{"compound": "W2PtAl5", "space_group": "P4/mmm", "method": "DFT (PBEsol)", "volume [Å³ per atom]": 15.0}